Relaxed structures from a DFT study of the reaction Si-H + HBr → Si-Br + H2 of one molecule with one Si-H bond in hydrogenated amorphous silicon, with 10% H (modelled as H12Si108)

They can include metastable forms, forms that only their symmetry keeps from distorting, and reference structures, such as a clean host or a free molecule. Many lattices were held, and may come from another functional. Learned potentials proposed many of the starting structures, and made any amorphous part.

A cell of the film with the gas or its products, at a minimum along the reaction's path (1 Br, 13 H and 108 Si atoms), relaxed in r2SCAN+rVV10:
122
Lattice="12.8895 0.1706 -0.2173 0.1676 13.565 -0.2378 -0.2162 -0.2357 13.3633" pbc="T T T"
Si 3.984 8.952 0.134
Si 11.49 10.642 0.215
Si 4.766 13.224 0.203
Si 6.176 6.155 0.392
Si 8.439 5.324 0.592
H 11.008 7.246 0.639
Si 9.523 7.395 0.68
Si 0.869 11.048 0.701
H 11.296 13.464 1.031
Br 11.545 4.499 1.141
Si 3.15 3.344 1.239
Si 7.177 9.929 1.215
Si 8.549 13.323 1.226
H 1.843 4.071 1.264
Si 6.54 12.14 1.343
Si 5.663 8.171 1.53
Si 7.11 1.817 1.746
Si 12.057 0.949 1.83
Si 4.78 4.934 1.823
Si 2.725 9.979 1.85
Si 3.16 13.35 1.93
Si 0.948 12.783 2.224
Si 8.152 3.792 2.347
Si 9.04 9.066 2.311
H 12.293 4.598 2.422
Si 10.865 10.538 2.539
Si 3.364 1.833 3.035
H 10.996 6.701 2.991
Si 9.68 12.6 3.168
Si 3.528 6.148 3.324
Si 3.881 11.611 3.292
Si 2.486 8.186 3.42
Si 6.403 4.731 3.55
Si 5.594 1.411 3.623
H 0.033 4.597 3.64
Si 6.006 12.562 3.558
Si 10.735 1.067 3.727
Si 4.888 8.136 3.784
Si 9.363 2.883 4.117
Si 10.515 6.78 4.402
Si 8.607 8.157 4.42
Si 12.396 10.358 4.421
Si 0.675 12.244 4.517
Si 6.647 6.862 4.646
Si 7.985 12.02 4.732
Si 0.481 4.66 5.082
Si 2.791 4.706 5.102
Si 5.929 3.175 5.231
Si 2.733 2.298 5.251
Si 10.094 4.702 5.346
Si 1.085 8.402 5.291
Si 2.849 11.996 5.324
Si 12.148 0.682 5.473
Si 12.482 6.862 5.64
Si 7.934 2.18 5.841
Si 8.609 10.047 5.873
Si 0.514 2.513 6.029
H 11.253 4.215 6.158
Si 10.923 10.683 6.223
Si 7.58 0.043 6.667
Si 3.373 0.466 6.707
Si 6.779 6.293 6.903
Si 11.361 12.933 6.903
Si 3.335 10.394 6.951
Si 2.772 8.092 7.064
Si 5.337 4.476 7.193
Si 8.851 5.259 7.196
Si 3.3 5.644 7.178
Si 5.462 -0.051 7.712
Si 8.375 3.126 7.891
Si 12.084 7.311 7.921
Si 12.109 9.645 7.94
Si 7.37 10.073 7.933
Si 5.276 11.249 8.078
Si 9.419 13.34 8.08
Si 1.289 10.673 8.217
Si 0.828 2.874 8.339
Si 6.667 7.917 8.613
Si 0.352 12.759 8.565
Si 1.928 0.822 8.673
Si 10.166 6.241 8.816
Si 6.323 3.323 8.984
Si 2.13 4.709 9.084
Si 9.764 1.885 9.231
Si 8.944 11.317 9.298
Si 2.579 7.972 9.461
Si 11.867 2.95 9.613
Si 5.524 1.193 9.71
Si 0.797 6.515 9.737
Si 11.093 10.432 9.906
Si 8.262 6.921 9.976
Si 4.858 7.607 10.112
Si 2.196 10.092 10.248
Si 4.335 10.999 10.234
Si 12.309 12.426 10.435
Si 7.206 4.854 10.531
Si 3.296 0.979 10.632
H 12.536 2.104 10.65
Si 10.913 4.919 10.646
Si 3.332 4.558 11.234
Si 9.011 1.775 11.416
Si 12.295 6.746 11.436
Si 8.076 11.86 11.393
Si 6.98 0.52 11.47
Si 5.309 5.763 11.478
Si 5.089 9.357 11.626
Si 3.404 12.574 11.595
Si 11.029 8.862 11.708
Si 8.962 4.094 11.894
Si 8.819 8.112 11.925
Si 1.304 11.51 11.91
Si 10.831 0.362 11.956
H 2.365 5.321 12.094
Si 7.267 9.819 12.277
Si 3.616 2.532 12.392
H 0.144 6.293 12.918
Si 9.85 12.311 12.909
H -0.046 2.68 13.004
H 2.832 7.639 13.034
H 0.916 0.513 13.083
Si 12.539 1.449 13.117
Si 5.577 1.383 13.18

A cell of the film with the gas or its products, at a minimum along the reaction's path (1 Br, 13 H and 108 Si atoms), relaxed in r2SCAN+rVV10:
122
Lattice="12.8895 0.1706 -0.2173 0.1676 13.565 -0.2378 -0.2162 -0.2357 13.3633" pbc="T T T"
Si 3.988 8.958 0.144
Si 11.494 10.642 0.224
Si 4.773 13.228 0.21
Si 6.185 6.156 0.397
Si 8.448 5.316 0.59
H 11.01 7.23 0.653
Si 9.519 7.392 0.69
Si 0.87 11.063 0.706
H 11.235 13.566 1.026
Si 3.159 3.35 1.245
Br 11.665 4.753 1.204
Si 7.184 9.928 1.224
Si 8.552 13.324 1.232
H 1.85 4.073 1.263
Si 6.544 12.139 1.35
Si 5.668 8.173 1.538
H 11.885 3.358 1.567
Si 12.051 0.98 1.845
Si 7.115 1.82 1.75
Si 4.786 4.941 1.829
Si 2.729 9.988 1.86
Si 3.166 13.365 1.936
Si 0.949 12.808 2.218
Si 9.046 9.066 2.324
Si 8.161 3.792 2.35
Si 10.87 10.539 2.548
Si 3.369 1.845 3.047
H 10.999 6.759 3.016
Si 9.683 12.604 3.175
Si 3.53 6.15 3.332
Si 3.881 11.623 3.298
H 12.829 4.727 3.416
Si 2.492 8.191 3.427
Si 5.599 1.419 3.629
Si 6.413 4.739 3.554
Si 6.008 12.57 3.563
Si 10.735 1.072 3.761
Si 4.893 8.135 3.791
Si 9.366 2.894 4.128
Si 10.523 6.804 4.426
Si 8.61 8.168 4.438
Si 12.404 10.362 4.427
Si 0.674 12.258 4.516
Si 6.654 6.869 4.657
Si 7.986 12.029 4.74
Si 0.451 4.644 5.02
Si 2.763 4.714 5.102
Si 5.931 3.184 5.234
Si 2.734 2.307 5.265
Si 10.096 4.719 5.347
Si 1.086 8.399 5.296
Si 2.849 12.005 5.328
Si 12.166 0.695 5.492
Si 12.502 6.842 5.649
Si 7.935 2.189 5.85
Si 8.611 10.059 5.881
Si 0.518 2.536 6.049
H 11.261 4.225 6.148
Si 10.929 10.688 6.228
Si 7.584 0.051 6.675
Si 3.378 0.473 6.714
Si 6.784 6.295 6.912
Si 11.368 12.936 6.909
Si 3.336 10.399 6.954
Si 2.777 8.096 7.067
Si 5.335 4.483 7.195
Si 8.858 5.263 7.203
Si 3.295 5.645 7.176
Si 5.466 -0.048 7.717
Si 8.382 3.132 7.9
Si 12.096 7.311 7.924
Si 12.113 9.644 7.945
Si 7.373 10.077 7.94
Si 5.277 11.253 8.082
Si 9.425 13.344 8.085
Si 1.292 10.676 8.222
Si 0.838 2.876 8.354
Si 6.675 7.92 8.621
Si 0.358 12.764 8.57
Si 1.936 0.826 8.684
Si 10.177 6.243 8.82
Si 6.325 3.328 8.985
Si 2.137 4.713 9.092
Si 9.773 1.888 9.239
Si 8.949 11.319 9.302
Si 2.587 7.977 9.466
Si 11.876 2.952 9.626
Si 5.53 1.197 9.714
Si 0.806 6.52 9.743
Si 11.097 10.432 9.909
Si 8.271 6.919 9.981
Si 4.865 7.611 10.119
Si 4.341 11.002 10.241
Si 2.203 10.097 10.253
Si 12.317 12.424 10.437
Si 7.211 4.852 10.533
Si 3.304 0.982 10.641
H 12.545 2.106 10.667
Si 10.919 4.923 10.653
Si 3.341 4.563 11.24
Si 9.014 1.777 11.421
Si 12.303 6.752 11.437
Si 8.075 11.857 11.396
Si 6.984 0.521 11.473
Si 5.319 5.767 11.483
Si 5.093 9.36 11.633
Si 3.412 12.578 11.602
Si 11.035 8.865 11.713
Si 8.97 4.098 11.896
Si 8.828 8.109 11.931
Si 1.31 11.515 11.915
Si 10.821 0.343 11.957
H 2.376 5.324 12.103
Si 7.272 9.816 12.285
Si 3.627 2.537 12.398
H 12.673 2.918 12.812
H 0.154 6.309 12.921
Si 9.844 12.298 12.915
H 2.835 7.646 13.044
H 0.942 0.655 13.082
Si 12.504 1.481 13.094
Si 5.584 1.385 13.184

A cell of the film with the gas or its products, at a minimum along the reaction's path (1 Br, 13 H and 108 Si atoms), relaxed in r2SCAN+rVV10:
122
Lattice="12.8895 0.1706 -0.2173 0.1676 13.565 -0.2378 -0.2162 -0.2357 13.3633" pbc="T T T"
H 11.995 3.406 -0.245
Si 12.382 1.973 -0.134
Si 3.993 8.888 0.151
Si 11.494 10.585 0.228
Si 4.776 13.155 0.207
Si 6.206 6.084 0.399
Si 8.467 5.219 0.589
H 11.038 7.024 0.637
Si 9.565 7.271 0.69
Si 0.869 11.012 0.718
H 11.273 13.347 1.065
Si 3.195 3.281 1.209
H 1.908 4.027 1.165
Si 7.201 9.848 1.223
Si 8.545 13.244 1.243
Si 6.543 12.057 1.353
Si 5.679 8.1 1.54
Si 7.116 1.742 1.748
Si 4.806 4.869 1.823
H 0.148 7.977 1.753
Si 11.964 0.892 1.857
H 12.906 7.514 1.913
Si 2.734 9.933 1.86
Si 3.164 13.311 1.923
Si 0.939 12.789 2.192
Si 9.065 8.965 2.312
Si 8.176 3.705 2.356
Br 12.593 4.429 2.649
Si 10.864 10.464 2.55
Si 3.367 1.79 3.029
H 10.876 6.66 2.976
Si 9.659 12.511 3.193
Si 3.531 6.087 3.308
Si 3.868 11.571 3.294
Si 2.517 8.137 3.432
Si 5.592 1.353 3.62
Si 6.428 4.672 3.551
Si 5.995 12.5 3.562
Si 10.696 0.97 3.775
Si 4.904 8.051 3.792
Si 9.353 2.804 4.146
Si 10.475 6.722 4.408
Si 8.596 8.111 4.44
Si 12.402 10.302 4.418
Si 0.663 12.205 4.489
Si 6.659 6.797 4.664
Si 7.962 11.949 4.748
Si 0.451 4.557 4.998
Si 2.765 4.646 5.071
Si 2.72 2.24 5.247
Si 5.923 3.118 5.23
Si 1.081 8.335 5.284
Si 2.83 11.946 5.322
Si 10.068 4.643 5.352
Si 12.146 0.616 5.492
Si 12.477 6.78 5.591
Si 7.914 2.115 5.859
Si 8.606 9.99 5.89
Si 0.501 2.454 6.045
H 11.253 4.173 6.139
Si 10.93 10.62 6.228
Si 7.739 13.541 6.439
Si 3.365 0.411 6.704
Si 6.769 6.224 6.918
Si 11.366 12.864 6.919
Si 3.32 10.339 6.951
Si 2.757 8.036 7.067
Si 5.316 4.411 7.187
Si 8.84 5.187 7.208
Si 3.269 5.582 7.157
Si 5.618 13.446 7.472
Si 8.371 3.055 7.906
Si 12.089 7.236 7.893
Si 12.114 9.578 7.948
Si 7.365 10.008 7.944
Si 5.265 11.183 8.082
Si 9.416 13.27 8.085
Si 1.286 10.619 8.232
Si 0.821 2.815 8.355
Si 6.664 7.854 8.625
Si 0.347 12.705 8.586
Si 1.924 0.763 8.675
Si 10.165 6.184 8.803
Si 6.311 3.257 8.986
Si 2.135 4.646 9.086
Si 9.771 1.811 9.238
Si 8.95 11.245 9.305
Si 2.571 7.913 9.471
Si 11.869 2.893 9.642
Si 5.515 1.123 9.705
Si 0.792 6.446 9.729
Si 11.107 10.379 9.923
Si 8.269 6.858 9.977
Si 4.854 7.545 10.12
Si 4.338 10.934 10.247
Si 2.196 10.038 10.264
Si 7.209 4.789 10.526
Si 12.318 12.396 10.467
Si 3.295 0.913 10.628
Si 10.895 4.863 10.631
H 12.543 2.11 10.73
Si 3.352 4.491 11.23
Si 8.978 1.689 11.401
Si 12.292 6.667 11.431
Si 8.081 11.774 11.399
Si 6.968 0.425 11.453
Si 5.324 5.703 11.485
Si 5.096 9.29 11.637
Si 3.407 12.516 11.603
Si 11.045 8.796 11.722
Si 8.963 4.009 11.883
Si 8.846 8.018 11.941
Si 1.307 11.463 11.93
Si 10.804 0.311 11.986
H 2.377 5.238 12.095
Si 7.282 9.725 12.284
Si 3.655 2.46 12.376
H 0.142 6.178 12.904
Si 9.838 12.243 12.925
H 0.734 1.431 13.14
H 2.834 7.579 13.055
Si 5.599 1.302 13.172

A cell of the film after the reaction, with the volatile product taken out (1 Br, 11 H and 108 Si atoms), relaxed in r2SCAN+rVV10:
120
Lattice="12.8895 0.1706 -0.2173 0.1676 13.565 -0.2378 -0.2162 -0.2357 13.3633" pbc="T T T"
H 11.997 3.403 -0.245
Si 12.384 1.97 -0.134
Si 3.993 8.886 0.146
Si 11.494 10.58 0.227
Si 4.777 13.155 0.205
Si 6.218 6.089 0.402
Si 8.486 5.225 0.594
H 11.068 7.062 0.674
Si 9.586 7.28 0.702
Si 0.867 11.008 0.714
H 11.274 13.345 1.065
Si 3.199 3.279 1.209
H 1.913 4.028 1.168
Si 7.199 9.849 1.223
Si 8.547 13.244 1.242
Si 6.544 12.059 1.351
Si 5.677 8.103 1.54
Si 7.119 1.742 1.747
Si 4.815 4.865 1.82
Si 11.965 0.89 1.857
Si 2.727 9.925 1.854
Si 3.164 13.305 1.922
Si 0.939 12.785 2.19
Si 9.06 8.969 2.318
Si 8.178 3.706 2.357
Si 10.864 10.462 2.55
Br 12.592 4.435 2.65
Si 3.368 1.786 3.027
H 10.887 6.668 2.983
Si 9.66 12.51 3.192
Si 3.535 6.08 3.303
Si 3.867 11.562 3.291
Si 2.491 8.119 3.413
Si 5.593 1.351 3.62
Si 6.428 4.671 3.554
Si 5.994 12.497 3.561
Si 10.696 0.97 3.774
Si 4.889 8.066 3.789
Si 9.352 2.803 4.148
Si 10.471 6.722 4.41
Si 8.588 8.109 4.442
Si 12.402 10.3 4.418
Si 0.664 12.203 4.489
Si 6.643 6.8 4.663
Si 7.962 11.947 4.747
Si 0.449 4.557 4.997
Si 2.764 4.643 5.069
Si 2.72 2.237 5.245
Si 5.923 3.116 5.231
Si 1.078 8.33 5.279
Si 2.831 11.943 5.319
Si 10.067 4.642 5.352
Si 12.147 0.615 5.49
Si 12.473 6.778 5.595
Si 7.913 2.114 5.86
Si 8.604 9.989 5.891
Si 0.502 2.453 6.044
H 11.253 4.174 6.138
Si 10.93 10.617 6.227
Si 7.739 13.54 6.439
Si 3.366 0.409 6.702
Si 6.767 6.226 6.918
Si 3.32 10.337 6.947
Si 11.366 12.862 6.918
Si 2.758 8.033 7.063
Si 5.317 4.41 7.19
Si 8.84 5.189 7.209
Si 3.27 5.58 7.155
Si 5.619 13.444 7.471
Si 8.372 3.057 7.907
Si 12.091 7.235 7.897
Si 12.115 9.577 7.947
Si 7.366 10.007 7.945
Si 5.265 11.181 8.081
Si 9.417 13.27 8.084
Si 1.287 10.617 8.23
Si 0.823 2.814 8.354
Si 6.668 7.852 8.628
Si 0.348 12.703 8.584
Si 1.926 0.761 8.673
Si 10.167 6.183 8.806
Si 6.313 3.256 8.989
Si 2.138 4.645 9.085
Si 9.773 1.812 9.238
Si 8.95 11.246 9.304
Si 2.575 7.912 9.469
Si 11.872 2.893 9.642
Si 5.517 1.121 9.704
Si 0.796 6.446 9.731
Si 11.107 10.38 9.921
Si 8.272 6.855 9.983
Si 4.858 7.544 10.122
Si 4.339 10.934 10.246
Si 2.198 10.036 10.261
Si 7.212 4.786 10.53
Si 12.319 12.395 10.465
Si 3.296 0.911 10.628
Si 10.901 4.862 10.634
H 12.545 2.107 10.729
Si 3.356 4.491 11.23
Si 8.981 1.688 11.401
Si 12.297 6.671 11.433
Si 8.083 11.772 11.399
Si 6.97 0.424 11.453
Si 5.329 5.703 11.489
Si 5.099 9.29 11.636
Si 3.408 12.515 11.602
Si 11.048 8.798 11.718
Si 8.969 4.008 11.886
Si 8.853 8.016 11.947
Si 1.308 11.461 11.927
Si 10.806 0.308 11.985
H 2.379 5.235 12.094
Si 7.286 9.722 12.285
Si 3.658 2.46 12.375
H 0.144 6.192 12.913
Si 9.841 12.24 12.924
H 2.84 7.574 13.045
H 0.736 1.428 13.14
Si 5.601 1.302 13.171

A cell of the film with the gas or its products, at a minimum along the reaction's path (1 Br, 13 H and 108 Si atoms), relaxed in r2SCAN+rVV10:
122
Lattice="12.8895 0.1706 -0.2173 0.1676 13.565 -0.2378 -0.2162 -0.2357 13.3633" pbc="T T T"
H 0.805 1.696 0.003
Si 12.226 1.951 0.021
H 11.703 3.337 0.083
Si 4.005 8.958 0.106
Si 11.481 10.659 0.18
Si 4.773 13.242 0.176
Si 6.256 6.163 0.366
Si 8.517 5.29 0.541
H 11.079 7.163 0.59
Si 9.596 7.359 0.627
Si 0.868 11.054 0.678
H 11.218 13.201 1.12
Si 7.212 9.928 1.179
Si 8.539 13.306 1.224
Si 3.237 3.365 1.271
Si 6.531 12.131 1.32
H 1.947 4.091 1.424
Si 5.696 8.18 1.495
Si 7.139 1.812 1.731
Si 4.861 4.957 1.8
Si 2.733 9.985 1.813
Si 11.874 0.768 1.915
Si 3.151 13.379 1.885
Si 0.949 12.801 2.19
Si 8.219 3.776 2.32
Si 9.075 9.031 2.263
Si 10.867 10.528 2.512
H 10.935 6.58 2.923
Si 3.41 1.825 3.027
H 12.791 4.685 3.222
Si 9.62 12.539 3.184
Si 3.583 6.167 3.283
Si 3.854 11.633 3.253
Si 2.517 8.19 3.373
Si 6.472 4.751 3.517
Si 5.983 12.545 3.533
Si 5.626 1.4 3.606
Si 10.648 0.977 3.823
Si 4.923 8.18 3.75
Si 9.379 2.874 4.126
Si 10.518 6.744 4.349
Si 8.632 8.15 4.384
Si 12.403 10.362 4.382
Si 0.672 12.255 4.487
Si 6.662 6.883 4.609
Si 7.929 11.972 4.722
Si 0.425 4.618 4.84
Si 2.739 4.716 5.01
Si 2.73 2.312 5.225
Si 5.912 3.205 5.181
Si 1.094 8.407 5.229
Si 2.842 12.021 5.295
Si 10.107 4.692 5.355
Si 12.168 0.679 5.482
Si 12.52 6.827 5.522
Si 7.892 2.189 5.802
Si 8.623 10.03 5.855
Si 0.502 2.55 5.977
H 11.247 4.233 6.211
Si 10.936 10.694 6.192
Si 7.552 0.046 6.613
Si 3.361 0.491 6.686
Si 6.75 6.326 6.864
Si 3.331 10.425 6.921
Si 11.373 12.937 6.906
Si 2.771 8.124 7.014
Si 5.296 4.515 7.135
Si 3.248 5.671 7.088
Si 8.81 5.275 7.15
Si 5.447 -0.023 7.686
Si 8.308 3.15 7.845
Si 12.12 7.309 7.817
Si 12.126 9.656 7.905
Si 7.369 10.093 7.898
Si 5.274 11.274 8.047
Si 9.393 13.354 8.015
Si 1.289 10.711 8.198
Si 0.807 2.907 8.303
Si 6.664 7.951 8.574
Si 0.347 12.795 8.578
Si 1.915 0.863 8.654
Si 10.172 6.293 8.7
Si 6.271 3.372 8.949
Si 2.143 4.744 9.034
Si 9.712 1.903 9.139
Si 8.932 11.35 9.255
Si 2.589 8.01 9.418
Si 11.793 2.971 9.526
Si 5.499 1.227 9.683
Si 0.807 6.555 9.687
Si 8.307 6.978 9.893
Si 11.089 10.499 9.855
Si 4.872 7.651 10.08
Si 2.208 10.128 10.223
Si 4.34 11.045 10.211
Si 7.307 4.894 10.428
Si 10.892 4.979 10.531
Si 12.321 12.484 10.457
Si 3.282 1.043 10.621
H 12.333 2.07 10.593
Si 3.607 4.563 11.067
Si 8.982 1.774 11.326
Si 12.238 6.851 11.341
Si 6.958 0.53 11.427
Si 5.485 5.839 11.426
Si 8.056 11.865 11.351
Si 11.009 8.938 11.638
Si 5.087 9.393 11.598
Si 3.401 12.625 11.569
Si 9.007 4.092 11.825
H 2.774 5.573 11.915
Si 8.837 8.116 11.883
Si 1.314 11.538 11.903
Si 10.768 0.374 11.965
H 1.809 4.923 12.143
Br 0.709 3.861 12.206
Si 7.271 9.814 12.239
Si 3.662 2.592 12.389
H 0.044 6.516 12.863
Si 9.803 12.303 12.89
H 2.849 7.649 13.005
Si 5.602 1.394 13.166

A cell of the film with the gas or its products, at a minimum along the reaction's path (1 Br, 13 H and 108 Si atoms), relaxed in r2SCAN+rVV10:
122
Lattice="12.8895 0.1706 -0.2173 0.1676 13.565 -0.2378 -0.2162 -0.2357 13.3633" pbc="T T T"
Si 12.419 2.053 -0.205
Si 4.043 9.02 0.068
Si 11.523 10.621 0.126
Si 4.815 13.14 0.126
Si 6.21 6.081 0.306
Si 8.479 5.242 0.487
H 11.042 7.048 0.518
Si 9.573 7.301 0.57
Si 0.901 11.038 0.629
H 11.307 13.44 0.974
Si 7.24 9.855 1.13
Si 3.223 3.233 1.191
Si 8.585 13.255 1.16
H 1.856 3.804 1.341
Si 6.585 12.06 1.276
Si 5.698 8.116 1.421
Si 7.17 1.748 1.679
Si 4.804 4.879 1.735
Si 12.026 0.951 1.785
H 0.455 7.322 1.839
H 12.696 7.822 1.804
Si 2.773 9.988 1.799
Si 3.212 13.299 1.849
Si 0.976 12.816 2.102
Si 9.108 8.98 2.212
Si 8.213 3.729 2.268
Si 10.902 10.485 2.45
H 10.949 6.526 2.874
Si 3.47 1.75 2.977
Si 9.701 12.529 3.104
H 12.816 4.647 3.179
Si 3.552 6.111 3.222
Si 3.911 11.584 3.244
Si 2.563 8.172 3.344
Si 6.448 4.687 3.449
Si 6.05 12.49 3.49
Si 5.68 1.334 3.565
Si 10.734 0.993 3.694
Si 4.945 8.072 3.677
Si 9.4 2.835 4.063
Si 10.54 6.698 4.301
Si 8.655 8.099 4.33
Si 12.44 10.323 4.323
Si 0.694 12.23 4.398
Si 6.693 6.815 4.553
Si 8.016 11.95 4.668
Si 0.444 4.573 4.8
Si 2.758 4.663 4.97
Si 5.957 3.142 5.137
Si 2.755 2.258 5.162
Si 1.119 8.359 5.191
Si 2.854 11.984 5.25
Si 10.123 4.648 5.303
Si 12.183 0.64 5.407
Si 12.537 6.782 5.482
Si 7.948 2.144 5.767
Si 8.658 9.983 5.796
Si 0.525 2.495 5.914
Si 10.971 10.638 6.136
H 11.262 4.175 6.152
Si 7.602 0.004 6.577
Si 3.391 0.446 6.631
Si 6.765 6.26 6.814
Si 11.396 12.888 6.83
Si 3.342 10.367 6.865
Si 2.782 8.062 6.986
Si 5.324 4.438 7.088
Si 8.831 5.222 7.104
Si 3.275 5.602 7.055
Si 5.65 13.485 7.383
Si 8.393 3.088 7.816
Si 12.139 7.248 7.784
Si 7.388 10.036 7.84
Si 12.151 9.598 7.856
Si 5.295 11.22 7.973
Si 9.443 13.314 7.983
Si 1.311 10.652 8.147
Si 0.836 2.85 8.235
Si 6.667 7.889 8.527
Si 0.375 12.74 8.499
Si 1.944 0.806 8.592
Si 10.182 6.227 8.67
Si 6.33 3.294 8.889
Si 2.148 4.675 8.996
Si 9.8 1.851 9.146
Si 8.961 11.297 9.194
Si 2.59 7.946 9.392
Si 11.894 2.944 9.538
Si 5.54 1.156 9.625
Si 0.808 6.486 9.676
Si 11.114 10.452 9.798
Si 8.301 6.913 9.854
Si 4.871 7.591 10.052
Si 4.365 10.972 10.133
Si 2.225 10.073 10.174
Si 7.259 4.839 10.4
Si 12.346 12.449 10.382
Si 3.318 0.932 10.549
Si 10.89 4.91 10.505
H 12.573 2.173 10.631
Si 3.525 4.402 11.072
Si 9.005 1.728 11.308
Si 12.183 6.789 11.293
Si 8.126 11.819 11.305
Si 7 0.459 11.369
Si 5.393 5.742 11.38
Si 5.131 9.359 11.542
Si 3.44 12.533 11.512
Si 11.001 8.895 11.581
Si 8.982 4.046 11.777
Si 8.836 8.068 11.829
Si 1.334 11.493 11.841
Si 10.843 0.375 11.912
Si 7.306 9.783 12.192
Si 3.712 2.433 12.332
Br 2.074 5.359 12.539
H 12.677 6.59 12.673
Si 9.883 12.287 12.834
H 2.821 7.811 12.93
H 0.765 1.514 13.047
Si 5.643 1.284 13.117
H 11.809 3.251 13.067

A cell of the film after the reaction, with the volatile product taken out (1 Br, 11 H and 108 Si atoms), relaxed in r2SCAN+rVV10:
120
Lattice="12.8895 0.1706 -0.2173 0.1676 13.565 -0.2378 -0.2162 -0.2357 13.3633" pbc="T T T"
Si 12.417 2.051 -0.202
Si 4.041 9.012 0.064
Si 11.52 10.622 0.126
Si 4.813 13.139 0.127
Si 6.215 6.084 0.31
Si 8.49 5.249 0.494
H 11.066 7.077 0.556
Si 9.59 7.308 0.584
Si 0.898 11.037 0.625
H 11.307 13.435 0.976
Si 7.234 9.855 1.134
Si 3.226 3.229 1.191
Si 8.584 13.257 1.161
H 1.861 3.8 1.347
Si 6.584 12.061 1.277
Si 5.692 8.116 1.426
Si 7.169 1.749 1.682
Si 4.81 4.873 1.734
Si 12.025 0.947 1.787
Si 2.763 9.977 1.794
Si 3.212 13.293 1.851
Si 0.976 12.811 2.103
Si 9.101 8.985 2.219
Si 8.21 3.732 2.271
Si 10.899 10.485 2.45
H 10.971 6.544 2.884
Si 3.47 1.745 2.979
Si 9.7 12.529 3.105
H 12.811 4.65 3.189
Si 3.554 6.102 3.221
Si 3.91 11.574 3.243
Si 2.527 8.149 3.322
Si 6.445 4.688 3.455
Si 6.048 12.486 3.493
Si 5.679 1.332 3.569
Si 10.732 0.993 3.695
Si 4.921 8.082 3.678
Si 9.397 2.834 4.065
Si 10.538 6.702 4.306
Si 8.647 8.099 4.334
Si 12.436 10.321 4.323
Si 0.693 12.227 4.4
Si 6.675 6.821 4.555
Si 8.015 11.95 4.67
Si 0.439 4.575 4.809
Si 2.754 4.661 4.972
Si 5.955 3.141 5.14
Si 2.753 2.256 5.162
Si 1.112 8.354 5.186
Si 2.855 11.982 5.249
Si 10.12 4.65 5.301
Si 12.181 0.639 5.408
Si 12.53 6.782 5.495
Si 7.947 2.144 5.769
Si 8.655 9.983 5.799
Si 0.523 2.494 5.919
H 11.259 4.176 6.15
Si 10.968 10.637 6.136
Si 7.602 0.005 6.579
Si 3.391 0.445 6.631
Si 6.764 6.263 6.816
Si 11.393 12.887 6.83
Si 3.341 10.366 6.864
Si 2.783 8.059 6.981
Si 5.326 4.439 7.092
Si 8.834 5.228 7.107
Si 3.277 5.601 7.056
Si 5.65 13.484 7.384
Si 8.394 3.092 7.817
Si 12.139 7.251 7.795
Si 7.388 10.037 7.843
Si 12.15 9.6 7.857
Si 5.294 11.218 7.974
Si 9.442 13.317 7.985
Si 1.311 10.652 8.145
Si 0.837 2.849 8.24
Si 6.671 7.89 8.532
Si 0.374 12.74 8.498
Si 1.944 0.805 8.592
Si 10.184 6.227 8.681
Si 6.331 3.294 8.893
Si 2.15 4.677 8.999
Si 9.8 1.855 9.148
Si 8.959 11.3 9.195
Si 2.594 7.947 9.389
Si 11.895 2.946 9.544
Si 5.54 1.155 9.626
Si 0.813 6.49 9.682
Si 11.111 10.456 9.796
Si 8.302 6.912 9.863
Si 4.873 7.591 10.053
Si 4.367 10.972 10.135
Si 2.226 10.074 10.172
Si 7.258 4.839 10.408
Si 12.345 12.451 10.382
Si 3.317 0.931 10.548
Si 10.897 4.913 10.517
H 12.575 2.173 10.635
Si 3.524 4.401 11.074
Si 9.005 1.73 11.31
Si 12.193 6.799 11.304
Si 8.125 11.817 11.308
Si 7 0.458 11.37
Si 5.39 5.744 11.386
Si 5.133 9.359 11.544
Si 3.441 12.533 11.512
Si 11 8.9 11.578
Si 8.986 4.048 11.784
Si 8.841 8.067 11.839
Si 1.333 11.493 11.838
Si 10.841 0.375 11.913
Si 7.307 9.781 12.197
Si 3.715 2.432 12.33
Br 2.062 5.338 12.543
H 12.686 6.627 12.691
Si 9.882 12.289 12.835
H 2.826 7.797 12.921
H 0.763 1.516 13.049
Si 5.643 1.283 13.118
H 11.806 3.249 13.073
